Calculated properties

Within r²SCAN-D4//PBE0-D3(BJ), the gas-phase reaction GaH2(OEt) → GaH3 + MeCHO (remark: not checked against measurements; the saddle lies below the separated products) is found to have a ΔH‡_298K for a single step of 107.3 kJ mol⁻¹.
Within r²SCAN molecular dynamics, one impact of a neutral 25 eV Ar atom on Cl/Si(100)-(2×1) (two Cl per dimer, one on each atom) (incident along the normal, aimed at a point 0.1 Å from the middle of the widest gap between the top atoms, on a line that passes 1.90 Å from Si 1.2 Å below the top and 0.15 Å from Si 2.5 Å below the top, slab at 0 K, depths below the host's highest atom, negative above it) (remark: the slab is thin for this impact; one trajectory, not a mean) is found to have a depth coordinate of the projectile at time 1.2 fs of -4.61 Å, a depth coordinate of the projectile at time 7.1 fs of -3.96 Å, a depth coordinate of the projectile at time 13 fs of -3.31 Å, a depth coordinate of the projectile at time 19 fs of -2.66 Å, a depth coordinate of the projectile at time 25.1 fs of -2.01 Å and a depth coordinate of the projectile at time 31.2 fs of -1.36 Å.
the surface step WBr5* + SiH3* → WBr4* + SiH3Br* on the silicon-terminated (112) face of tetragonal WSi2 was studied in optB88-vdW//rev-vdW-DF2 (remark: the same calculation in rev-vdW-DF2 missed its lab check; further bonds break past the saddle; the top lies below the separated reactants or products), where its transition-state energy relative to the separately adsorbed reactants equals 0.27 eV.
Within DFT-HSE06, polar orthorhombic Hf$_{0.5}$Zr$_{0.5}$O$_{2}$ (space group 29) with cation-site Cr at 18.8% and compensating O vacancies on 4.69% of the O sublattice (stress-free, one Hf$_{13}$Zr$_{13}$Cr$_{6}$O$_{61}$ SQS, monodomain, 1 = long axis, 3 = polarization direction with fluorite as the nonpolar reference) (remark: not checked against measurements) is found to have a piezoelectric constant e$_{33}$ of -2.05 C m⁻², a piezoelectric constant e$_{31}$ of -1.53 C m⁻², a piezoelectric constant e$_{32}$ of -0.94 C m⁻², a piezoelectric constant e$_{15}$ of -0.22 C m⁻² and a piezoelectric constant e$_{24}$ of 0.33 C m⁻².
the gas-phase abstraction Ru(dmbd)(CO)3 + CH3 → Ru(CH3C(CH2)C(CH2)CH2)(CO)3 + CH4 (dmbd: 2,3-dimethylbutadiene) was studied in PW6B95-D3(BJ)//ωB97X-D3(BJ) (remark: the same calculation in ωB97M-V missed its lab check on activation energies), where its H(TS) − H(separated reactants) at 298 K on the doublet (S = 1/2) surface equals 32.1 kJ mol⁻¹.
Within RPBE on r²SCAN+rVV10 geometries, a (001)-oriented SrRuO$_{3}$/P4mm-BaTiO$_{3}$/SrRuO$_{3}$ heterostructure with RuO$_{2}$-terminated electrodes under short-circuit boundary conditions (thickness 13 cation planes, terminated by BaO, SrRuO$_{3}$ in the cubic perovskite structure strained to match the ferroelectric, abrupt junctions, single-domain state) (remark: the same calculation in r2SCAN+rVV10 missed its lab check; sensitive to spin; a band edge may be pinned at the Fermi level; includes any change in the interface's bonding) is found to have a switching-induced shift of the electron injection barrier (P away from minus toward the electrode) of 0.52 eV.
Within transition-state theory with Eckart tunneling on r²SCAN-D4//ωB97X-D3(BJ), the gas-phase silylation RuCp2 + SiH4 → Ru(SiH3)Cp + CpH (remark: not checked against measurements; in ωB97M-V at 300 °C it's limited by the products' separation, so only an upper bound) is found to have a log10 k at 100 °C (high-pressure limit, k in cm³ molecule⁻¹ s⁻¹) of -50.8, a log10 k at 200 °C (high-pressure limit, k in cm³ molecule⁻¹ s⁻¹) of -41.2, a log10 k at 300 °C (high-pressure limit, k in cm³ molecule⁻¹ s⁻¹) of -34.9 and a log10 k at 400 °C (high-pressure limit, k in cm³ molecule⁻¹ s⁻¹) of -30.5.
A surface Ge atom (bonded to H and 3 Ge; level with the surface's top heavy atom; one of 12 alike) of hydrogen-passivated Ge(110) surface with one H per outermost Ge atom was studied in HSE06 ΔSCF on r²SCAN+rVV10 geometries (remark: a 3p hole stands in for the 3d one), where its Ge 3d5/2 binding energy (referenced to the vacuum level, calibrated to one measured line) equals 33.94 eV and its binding energy offset of the germanium 3d5/2 photoemission peak from the substrate's own peak equals 0.21 eV.
the gas-phase dissociative electron attachment e⁻ + Ti(NEt2) → Ti + NEt2⁻ was studied in CCSD(T)//ωB97X-D3(BJ) (remark: not checked against measurements; a ground state's spin is unsure), where its E$_{th}$ (thermochemical, 0 K) equals 2.12 eV.
In2O3 (Ia-3) with Lu on 3.12% of the In sites (9.5×10²⁰ cm⁻³) (periodic array of neutral dopants, site beside 6 O, at the undoped r2SCAN lattice, site symmetry 2) was studied in DFT-r2SCAN (remark: not checked against measurements; another form is close in energy, and other methods may prefer it), where its solute lattice expansion coefficient (linear strain per solute number density) equals 0.44 Å³ and its calculated band gap change due to dopant-induced lattice strain alone equals -0.007 eV.
the aqueous cleavage of the Si-O bond of Si(CH2NH2)(OH)2-OSiH3 (a cluster model of a low-k film or a silane's monolayer) by OH⁻ (3 additional explicit water molecules, 1 M etchant, associative mechanism) was studied in ωB97M-V/SMD//B3LYP-D4 (remark: this method missed its lab check), where its gas-phase electronic energy term in the Gibbs free energy barrier ΔG‡ at 25 °C equals 60.9 kJ mol⁻¹, its continuum solvation term of the activation Gibbs energy ΔG‡ at 25 °C equals -5.9 kJ mol⁻¹, its zero-point correction to the Gibbs free energy barrier at 25 °C equals -2.5 kJ mol⁻¹, its ΔH$_{therm}$ contribution to ΔG‡(25 °C) equals -5.0 kJ mol⁻¹ and its −TΔS‡ at 25 °C equals 12.5 kJ mol⁻¹.
Within r²SCAN with HSE06 band edges, a Se dopant on an O site in α-quartz SiO$_{2}$ (P3$_{2}$21) is found to have a ZPL (e⁻ capture at q = +1) of 5.61 eV, a structural relaxation energy after a defect of charge +1 captures an electron of 0.99 eV, a mean energy of the phonons coupled to electron capture by a center of charge +1 of 85 meV, a lower bound on the Huang–Rhys factor S for electron capture in charge state +1 of 11.7, a configuration-coordinate crossing-point barrier for electron capture by the +1 charge state of 5.40 eV and a luminescence band width at room temperature for capture of an electron by the defect with charge +1 of 0.71 eV.